Simulation summary

monoclinic Ti2MnTe6 in C2/m; HSE06; total magnetic moment per atom 0.38 μ_B/atom
hexagonal Sc3Pd2NiSn3 in P-62m, neutral Sc vacancy defect, pure-element reservoirs, 27-atom supercell; PET-OMat-S (machine-learned potential); defect formation energy 2.33 eV
orthorhombic LiSrAs in Pnma, (010) facet, t_film = 11.2 Å; r2SCAN+rVV10; conduction band minimum below the vacuum level 1.82 eV
Y6CSe3S2 in C2/m; r2SCAN; DOS near EF (about ±0.4 eV) 0.341 states/eV per atom
cubic Mg2Si, (111) facet, t_film = 3.7 Å; r2SCAN; conduction band minimum below the vacuum level 2.50 eV
HfGe3Si2N8 in C2/m, C substituting for N (next to 1 Ge, 1 Hf and 2 Si), 1 in 16; r2SCAN; substitution energy E_sub 3.30 eV
tetragonal WPtAu in P4/nmm; r2SCAN; lattice constant a 2.793 Å; lattice parameter c 12.46 Å; density 19.68 g/cm^3; avg. NN distance rNN 2.734 Å; minimum interatomic distance 2.705 Å
orthorhombic KCN in Pmmn, (001) facet, t_film = 10.5 Å; PBEsol; calculated minimum direct band gap 4.788 eV
SrIrRh2Ga4 in R-3m, (10-10) surface, 6.1 Å film; PET-MAD-S 1.6 (machine-learned potential); surface formation energy 1.47 J/m²
monoclinic VIr2TeSe5 in Cm; PBEsol; DOS near EF (about ±0.4 eV) 0.555 states/eV per atom; spin polarization P close to the Fermi level 3.55 %; maximum local spin moment 0.147 Bohr magnetons; excess enthalpy over a mechanical mixture of C2/m VIr2Te6 and C2/m VIr2Se6 22.83 meV atom⁻¹
La2Pd6P in R-3m, (0001) surface, 5.7 Å film; r2SCAN; workfunction 4.31 eV
OsSbTe in P21/c, Ru substituting for Os, 1 in 16; r2SCAN; lattice constant a 6.662 Å; lattice parameter b 6.564 Å; lattice parameter c 6.733 Å; average bond length at the dopant site (6 nearest neighbors) 2.650 Å; relative change in volume per atom -0.042 %
B3 BeS, substitutional Bi impurity at the Be site, Bi doping level: 12.5%; AM05 (remark: doubtful); total spin magnetic moment of the cell 0.359 Bohr magnetons; maximum local spin moment 0.037 Bohr magnetons
cubic Ba3Fe2O5Br2 in I2_13; LDA+U (remark: not the ground state); maximum local spin moment 4.266 Bohr magnetons
Y3Sc7, (100) thin film, ≈8-Å-thick layer, film plane {110} in the underlying cubic frame; WC; workfunction 3.09 eV
triclinic FePdNi3 in P-1, (001) facet, t_film = 10.7 Å; PBEsol; workfunction 4.50 eV
tetragonal Sr3BeN2O in P4/mmm, (110) facet, t_film = 10.6 Å; HISS (remark: doubtful: it includes the strain energy of another functional's geometry); surface formation energy 0.60 J/m²
tetragonal FeRh4PtGa2 in P4/mmm; PBEsol; total magnetic moment per atom 0.49 μ_B/atom
tetragonal Sc5AgS8 in I-4m2, substitutional Se impurity at the S site (next to 4 Sc), 1 in every 16 substituted; BEEF-vdW (remark: doubtful: it includes the strain energy of another functional's geometry); substitution energy E_sub 0.52 eV
Be4HfZr in C2/m; r2SCAN; V/N 13.3 Å³/atom
tetragonal spinel GeCu2O4, substitutional Si impurity at the Ge site, 1 in every 4 substituted; HSE06; substitution energy E_sub -3.29 eV
tetragonal Mg4Co in I4/m, substitutional Cd impurity at the Mg site, 1 in every 20 substituted; SOGGA; DOS near EF (about ±0.4 eV) 0.564 states/eV per atom
SbTe in P-3m1, Fe substituting for Sb (site 2 of 3), 1 in 24; rVV10 (remark: doubtful); substitution energy E_sub 1.19 eV
hexagonal Sc2Co3Si in P6_3/mmc, (10-10) facet, t_film = 4.3 Å; PBEsol+SOC; DOS near EF (about ±0.2 eV) 1.070 states/eV per atom; maximum local spin moment 0.993 Bohr magnetons; magnitude of the largest atomic orbital magnetic moment 0.094 Bohr magnetons